Calculated properties

the reaction Ni(CH3N(CH2)CH2CH2N(CH3)CH3)* → Ni* + CH3N(CH2)CH2CH2N(CH3)CH3* on Al-terminated NiAl(100); harmonic transition-state theory on r²SCAN+rVV10//rev-vdW-DF2 (remark: the same calculation in rev-vdW-DF2 missed its lab check on barriers; the barrier may be far too high, as the top wasn't joined to the reactant; no saddle, as the path falls straight to the products); log10 of the forward rate constant in s⁻¹ at 200 °C 4.2; log10 of the forward rate constant in s⁻¹ at 300 °C 5.8; log10 of the forward rate constant in s⁻¹ at 400 °C 6.9; log10 of the backward rate constant in site⁻¹ s⁻¹ at 300 °C and unit coverages 10.2
reaction SiH2I2* → SiH2I* + I* on Si-terminated MnP-type RhSi(011) (axes b < a < c) precovered with 4.4 PF3 per nm², 1.58 nm² cell; harmonic transition-state theory on optB88-vdW//rev-vdW-DF2 (remark: the same calculation in rev-vdW-DF2 missed its lab check on clean surfaces' barriers); log10 of the forward rate constant in s⁻¹ at 200 °C -1.4; log10 of the forward rate constant in s⁻¹ at 300 °C 0.9; log10 of the forward rate constant in s⁻¹ at 400 °C 2.6; log10 of the backward rate constant in site⁻¹ s⁻¹ at 300 °C and unit coverages -0.2; base-10 logarithm of the reaction probability per incident gas molecule at 300 °C, if not blocked by the layer -11.7
CH₃OH* → CH₂OH* + H* on the Si/Ti-terminated C54-TiSi₂(131) surface (lattice parameters a < b < c); harmonic transition-state theory on optB88-vdW//rev-vdW-DF2 (remark: the same calculation in rev-vdW-DF2 missed its lab check on barriers; the barrier may be too low, as DFT didn't follow the whole path); log10 of the forward rate constant in s⁻¹ at 200 °C 1.5; log10 of the forward rate constant in s⁻¹ at 300 °C 3.2; log10 of the forward rate constant in s⁻¹ at 400 °C 4.5; log10 of the backward rate constant in site⁻¹ s⁻¹ at 300 °C and unit coverages 6.4; log10 of the fraction of gas-phase collisions with the surface that lead to reaction at 300 °C -1.4
the reaction NH3* → NH2* + H* on Mo(110) precovered with 2.3 acac per nm², 1.75 nm² cell, acac: acetylacetonate; harmonic transition-state theory on r²SCAN+rVV10//rev-vdW-DF2 (remark: the same calculation in rev-vdW-DF2 missed its lab check on clean surfaces' barriers; the layer has a lower arrangement that the search missed); log10 of the forward rate constant in s⁻¹ at 200 °C 8.5; log10 of the forward rate constant in s⁻¹ at 300 °C 9.2; log10 of the forward rate constant in s⁻¹ at 400 °C 9.8
*N₂H₄ → *NH₂NH + *H over Rh(100); harmonic transition-state theory on rev-vdW-DF2 (remark: this method missed its lab check on barriers); log10 of the forward rate constant in s⁻¹ at 200 °C 6.8; log10 of the forward rate constant in s⁻¹ at 300 °C 7.9; log10 of the forward rate constant in s⁻¹ at 400 °C 8.7; log10 of the backward rate constant in site⁻¹ s⁻¹ at 300 °C and unit coverages 3.5; log10 of the fraction of gas-phase collisions with the surface that lead to reaction at 300 °C 0.0
formation of NH₂* and HF* from NH₃* and F* on the silicon-terminated HfSi(210) surface (indexed with b < c < a); harmonic transition-state theory on rev-vdW-DF2 (remark: this method missed its lab check on barriers); log₁₀(k_1/s⁻¹), forward step, per site with θ = 1 for each adsorbed reactant, T = 200 °C -7.1; log₁₀(k_1/s⁻¹), forward step, per site with θ = 1 for each adsorbed reactant, T = 300 °C -3.8; log₁₀(k_1/s⁻¹), forward step, per site with θ = 1 for each adsorbed reactant, T = 400 °C -1.5; log10 of the backward rate constant in site⁻¹ s⁻¹ at 300 °C and unit coverages 10.3
reaction Ir(cyclo[CCH₂CH₂CHCHCH₂CH₂CH])(MeCp)* → Ir(MeCp)* + cyclo[CCH₂CH₂CHCHCH₂CH₂CH]* on Ir(111); harmonic transition-state theory on RPBE//rev-vdW-DF2 (remark: an adsorbate's ring lies on the surface, and has nearly left its metal; only an estimate, as no saddle converged); log10 of the forward rate constant in s⁻¹ at 200 °C -1.9; log10 of the forward rate constant in s⁻¹ at 300 °C 0.9; log10 of the forward rate constant in s⁻¹ at 400 °C 2.9
the reaction CH3N(CH3)CHCH2* → N(CH3)2* + CH2CH* on Ni/Si-terminated NiSi(010) (axes b < a < c); harmonic transition-state theory on r²SCAN+rVV10//rev-vdW-DF2 (remark: the same calculation in rev-vdW-DF2 missed its lab check on barriers); log10 of the forward rate constant in s⁻¹ at 200 °C 5.3; log10 of the forward rate constant in s⁻¹ at 300 °C 6.8; log10 of the forward rate constant in s⁻¹ at 400 °C 7.9; log10 of the backward rate constant in site⁻¹ s⁻¹ at 300 °C and unit coverages 1.1; log10 of the fraction of gas-phase collisions with the surface that lead to reaction at 300 °C 0.0
elementary step cyclo[CH(SiH₂)CHCHCHCH]_ads → Cp_ads + SiH₂_ads at the silicon/titanium-terminated Ti₅Si₃(0001) surface; harmonic transition-state theory on optB88-vdW//rev-vdW-DF2 (remark: the same calculation in rev-vdW-DF2 missed its lab check on barriers; the program warned about an electronic state); log10 of the forward rate constant in s⁻¹ at 200 °C 8.3; log10 of the forward rate constant in s⁻¹ at 300 °C 9.0; log10 of the forward rate constant in s⁻¹ at 400 °C 9.6; log10 of the backward rate constant in site⁻¹ s⁻¹ at 300 °C and unit coverages 0.9
reaction Ni(PF3)* → Ni* + PF3* on Ni-terminated δ-Ni2Si(100) (axes b < a < c) precovered with 15.3 Si per nm², 1.05 nm² cell; harmonic transition-state theory on rev-vdW-DF2 (remark: this method missed its lab check on clean surfaces' barriers); log10 of the forward rate constant in s⁻¹ at 200 °C 2.7; log10 of the forward rate constant in s⁻¹ at 300 °C 4.6; log10 of the forward rate constant in s⁻¹ at 400 °C 6.0; log10 of the backward rate constant in site⁻¹ s⁻¹ at 300 °C and unit coverages 9.7
elementary step RuOF₄* → RuF₄* + O* on F-covered Ru(0001) with 11.8 preadsorbed F atoms per nm², 1.02 nm² cell; harmonic transition-state theory on RPBE//rev-vdW-DF2 (remark: may be too fast, as any rise to the separated fragments isn't counted; the reactant is unbound in this method, so this means little); log10 of the forward rate constant in s⁻¹ at 200 °C -27.4; log10 of the forward rate constant in s⁻¹ at 300 °C -20.9; log10 of the forward rate constant in s⁻¹ at 400 °C -16.3
SiH₂Cl₂* → SiH₂Cl* + Cl* on the Si-terminated NiSi₂(111) surface with 1.7 PF₃/nm² preadsorbed, 1.15 nm² cell; harmonic transition-state theory on rev-vdW-DF2 (remark: this method missed its lab check on clean surfaces' barriers; an adsorbed state may be short-lived; only an estimate, as no saddle converged); log10 of the forward rate constant in s⁻¹ at 200 °C 7.1; log10 of the forward rate constant in s⁻¹ at 300 °C 8.0; log10 of the forward rate constant in s⁻¹ at 400 °C 8.6; log10 of the backward rate constant in site⁻¹ s⁻¹ at 300 °C and unit coverages -0.9
HCN(ads) → CH(ads) + N(ads) on tetragonal MoSi₂(110) (Mo/Si termination); harmonic transition-state theory on r²SCAN+rVV10//rev-vdW-DF2 (remark: the same calculation in rev-vdW-DF2 missed its lab check on barriers); log10 of the forward rate constant in s⁻¹ at 200 °C -1.2; log10 of the forward rate constant in s⁻¹ at 300 °C 1.4; log10 of the forward rate constant in s⁻¹ at 400 °C 3.3; log10 of the backward rate constant in site⁻¹ s⁻¹ at 300 °C and unit coverages -12.9; log10 of the fraction of gas-phase collisions with the surface that lead to reaction at 300 °C 0.0
F abstraction from ZrF₄* by adsorbed Al(N(CH₃)₂)3, giving Al(N(CH₃)₂)3F* and ZrF₃*, on D023-structured ZrAl₃(110) with Al termination; harmonic transition-state theory on optB88-vdW//rev-vdW-DF2 (remark: the same calculation in rev-vdW-DF2 missed its lab check on barriers); log₁₀(k_1/s⁻¹), forward step, per site with θ = 1 for each adsorbed reactant, T = 200 °C -2.5; log₁₀(k_1/s⁻¹), forward step, per site with θ = 1 for each adsorbed reactant, T = 300 °C 0.3; log₁₀(k_1/s⁻¹), forward step, per site with θ = 1 for each adsorbed reactant, T = 400 °C 2.4; log10 of the backward rate constant in site⁻¹ s⁻¹ at 300 °C and unit coverages 8.7
reaction HfCp2Cl2* → HfCp2Cl* + Cl* on Hf/N-terminated HfN(100); harmonic transition-state theory on RPBE//rev-vdW-DF2 (remark: the saddle has no imaginary mode on a rigid slab); log10 of the forward rate constant in s⁻¹ at 200 °C 4.3; log10 of the forward rate constant in s⁻¹ at 300 °C 5.7; log10 of the forward rate constant in s⁻¹ at 400 °C 6.7; log10 of the backward rate constant in site⁻¹ s⁻¹ at 300 °C and unit coverages 4.9; log10 of the fraction of gas-phase collisions with the surface that lead to reaction at 300 °C -6.6
the reaction W(CH3)6* → W(CH3)5* + CH3* on Si-terminated tetragonal WSi2(112) precovered with 6.4 Cl per nm², 1.24 nm² cell; harmonic transition-state theory on r²SCAN+rVV10//rev-vdW-DF2 (remark: the same calculation in rev-vdW-DF2 missed its lab check on clean surfaces' barriers; the surface itself rearranges; an adsorbed state may be short-lived; only a state on top of the layer, and a chemisorbed one may have been missed; the layer has a lower arrangement that the search missed; the layer rearranges into a higher form than its reference, and a lower one may exist; may include a further rebuilding of the surface; no saddle, as the path falls straight to the products; may be too fast, as any rise to the separated fragments isn't counted; further bonds break past the saddle); log10 of the forward rate constant in s⁻¹ at 200 °C 11.7; log10 of the forward rate constant in s⁻¹ at 300 °C 11.7; log10 of the forward rate constant in s⁻¹ at 400 °C 11.6
the reaction AlCl2I* → AlCl2* + I* on Al/Cu-terminated η2-CuAl(001) (axes b < c < a); harmonic transition-state theory on r²SCAN+rVV10//rev-vdW-DF2 (remark: the same calculation in rev-vdW-DF2 missed its lab check on barriers); log10 of the forward rate constant in s⁻¹ at 200 °C 8.3; log10 of the forward rate constant in s⁻¹ at 300 °C 9.1; log10 of the forward rate constant in s⁻¹ at 400 °C 9.7; log10 of the backward rate constant in site⁻¹ s⁻¹ at 300 °C and unit coverages 9.5; log10 of the fraction of gas-phase collisions with the surface that lead to reaction at 300 °C 0.0
the reaction Pt(CH3)3(Cp)* → Pt(cyclo[CCHCHCHCH])(CH3)3* + H* on Si-terminated PtSi(011) (axes b < a < c) precovered with 17.7 Pt per nm², 1.58 nm² cell; harmonic transition-state theory on r²SCAN+rVV10//rev-vdW-DF2 (remark: the same calculation in rev-vdW-DF2 missed its lab check on clean surfaces' barriers; an adsorbed state may be short-lived; the surface itself rearranges; may be too fast, as any rise to the separated fragments isn't counted); log10 of the forward rate constant in s⁻¹ at 200 °C 4.2; log10 of the forward rate constant in s⁻¹ at 300 °C 5.9; log10 of the forward rate constant in s⁻¹ at 400 °C 7.0
reaction Al(CH3CH(CH2)CH3)* + H* → Al* + CH3CH(CH3)CH3* on Al/Cu-terminated θ-CuAl2(101); harmonic transition-state theory on RPBE//rev-vdW-DF2; log₁₀(k_1/s⁻¹), forward step, per site with θ = 1 for each adsorbed reactant, T = 200 °C -4.4; log₁₀(k_1/s⁻¹), forward step, per site with θ = 1 for each adsorbed reactant, T = 300 °C -1.4; log₁₀(k_1/s⁻¹), forward step, per site with θ = 1 for each adsorbed reactant, T = 400 °C 0.7; log10 of the backward rate constant in site⁻¹ s⁻¹ at 300 °C and unit coverages -2.8
the reaction Pt(CH2CHCH2)* → Pt(CH2CCH2)* + H* on Pt(111); harmonic transition-state theory on rev-vdW-DF2 (remark: this method missed its lab check on barriers); log10 of the forward rate constant in s⁻¹ at 200 °C 2.8; log10 of the forward rate constant in s⁻¹ at 300 °C 4.6; log10 of the forward rate constant in s⁻¹ at 400 °C 5.8; log10 of the backward rate constant in site⁻¹ s⁻¹ at 300 °C and unit coverages 5.7
reaction Ru(dmbd)(CO)3* → Ru(CO)3* + dmbd* on Al-terminated RuAl(100) precovered with 4.3 C2H5 per nm², 1.61 nm² cell, dmbd: 2,3-dimethylbutadiene; harmonic transition-state theory on optB88-vdW//rev-vdW-DF2 (remark: the same calculation in rev-vdW-DF2 missed its lab check on clean surfaces' barriers; a lower path may have been missed; DFT didn't follow the whole path; may be too fast, as any rise to the separated fragments isn't counted); log10 of the forward rate constant in s⁻¹ at 200 °C -1.5; log10 of the forward rate constant in s⁻¹ at 300 °C 1.1; log10 of the forward rate constant in s⁻¹ at 400 °C 3.0; base-10 logarithm of the reaction probability per incident gas molecule at 300 °C, if not blocked by the layer -10.3
the reaction Al(Me-amd)(CH3)* → Al(Me-amd)* + CH3* on Cu(111), Me-amd: N,N'-dimethylacetamidinate; harmonic transition-state theory on RPBE//rev-vdW-DF2; log10 of the forward rate constant in s⁻¹ at 200 °C 5.3; log10 of the forward rate constant in s⁻¹ at 300 °C 6.7; log10 of the forward rate constant in s⁻¹ at 400 °C 7.6; log10 of the backward rate constant in site⁻¹ s⁻¹ at 300 °C and unit coverages 10.9
reaction Co(cyclo[CCHCHCHCH])(Cp)* → Co(Cp)* + cyclo[CCHCHCHCH]* on Co(0001); harmonic transition-state theory on RPBE//rev-vdW-DF2 (remark: an adsorbate's ring lies on the surface, and has nearly left its metal; the saddle has no imaginary mode on a rigid slab); log10 of the forward rate constant in s⁻¹ at 200 °C 6.1; log10 of the forward rate constant in s⁻¹ at 300 °C 7.4; log10 of the forward rate constant in s⁻¹ at 400 °C 8.3
reaction Co(acac)3* → Co(CH3C(O)CHC(CH2)O)(acac)2* + H* on Si-terminated CoSi2(111) precovered with 2.0 N(CH3)2 per nm², 1.49 nm² cell, acac: acetylacetonate; harmonic transition-state theory on rev-vdW-DF2 (remark: this method missed its lab check on clean surfaces' barriers; may be too fast, as any rise to the separated fragments isn't counted); log10 of the forward rate constant in s⁻¹ at 200 °C -1.5; log10 of the forward rate constant in s⁻¹ at 300 °C 0.7; log10 of the forward rate constant in s⁻¹ at 400 °C 2.2; base-10 logarithm of the reaction probability per incident gas molecule at 300 °C, if not blocked by the layer -10.9
dissociation of AlH(CH₃)₂* into Al(CH₃)₂* and H* on the Al-terminated Al₃Ti(110) surface precovered with 17.1 Al atoms/nm², 1.4 nm² cell; harmonic transition-state theory on rev-vdW-DF2 (remark: this method missed its lab check on clean surfaces' barriers); log10 of the forward rate constant in s⁻¹ at 200 °C 8.1; log10 of the forward rate constant in s⁻¹ at 300 °C 8.9; log10 of the forward rate constant in s⁻¹ at 400 °C 9.4; log10 of the backward rate constant in site⁻¹ s⁻¹ at 300 °C and unit coverages 10.6; log10 of the fraction of gas-phase collisions with the surface that lead to reaction at 300 °C 0.0
Al(CH₃)₂Cl* → Al(CH₃)₂* + Cl* step on Al/Sc-terminated Al₃Sc(111) carrying 2.5 preadsorbed N,N'-dimethylacetamidinate (Me-amd) ligands per nm², 2.03 nm² cell, Me-amd: N,N'-dimethylacetamidinate; harmonic transition-state theory on rev-vdW-DF2 (remark: this method missed its lab check on clean surfaces' barriers; may be too fast, as any rise to the separated fragments isn't counted); log10 of the forward rate constant in s⁻¹ at 200 °C 9.3; log10 of the forward rate constant in s⁻¹ at 300 °C 9.8; log10 of the forward rate constant in s⁻¹ at 400 °C 10.2; base-10 logarithm of the reaction probability per incident gas molecule at 300 °C, if not blocked by the layer 0.0
reaction TaH(NH3)Cp2* → TaHCp2* + NH3* on N-terminated ε-TaN(10-11); harmonic transition-state theory on rev-vdW-DF2 (remark: this method missed its lab check on barriers; an adsorbate's ring lies on the surface, and has nearly left its metal; the barrier may be far too high, as the path may not begin at the reactant's lowest pose); log10 of the forward rate constant in s⁻¹ at 200 °C 5.3; log10 of the forward rate constant in s⁻¹ at 300 °C 6.7; log10 of the forward rate constant in s⁻¹ at 400 °C 7.7; log10 of the backward rate constant in site⁻¹ s⁻¹ at 300 °C and unit coverages -8.0
the reaction H2* → 2 H* on Al-terminated Al3Ta(110) precovered with 8.6 Cl per nm², 1.4 nm² cell; harmonic transition-state theory on rev-vdW-DF2 (remark: this method missed its lab check on clean surfaces' barriers; the surface itself rearranges; the layer has a lower arrangement that the search missed; may include a further rebuilding of the surface; the saddle is mainly another motion than the bond's breaking); log10 of the forward rate constant in s⁻¹ at 200 °C 2.4; log10 of the forward rate constant in s⁻¹ at 300 °C 3.9; log10 of the forward rate constant in s⁻¹ at 400 °C 4.9
reaction Al(iPr-amd)(C2H5)2* → Al(iPr-amd)(C2H5)* + C2H5* on Al-terminated Ni2Al3(10-11), iPr-amd: N,N'-diisopropylacetamidinate; harmonic transition-state theory on RPBE//rev-vdW-DF2 (remark: the reactant is unbound in this method, so this means little); log10 of the forward rate constant in s⁻¹ at 200 °C 2.0; log10 of the forward rate constant in s⁻¹ at 300 °C 3.9; log10 of the forward rate constant in s⁻¹ at 400 °C 5.3
cyclo[C(CH₃)(SiI)CHCHCHCH]* → cyclo[C(CH₃)(Si)CHCHCHCH]* + I* on the Sc/Si-terminated ScSi(010) surface (axes c < a < b); harmonic transition-state theory on RPBE//rev-vdW-DF2; log10 of the forward rate constant in s⁻¹ at 200 °C 12.8; log10 of the forward rate constant in s⁻¹ at 300 °C 12.8; log10 of the forward rate constant in s⁻¹ at 400 °C 12.7; log10 of the backward rate constant in site⁻¹ s⁻¹ at 300 °C and unit coverages -11.9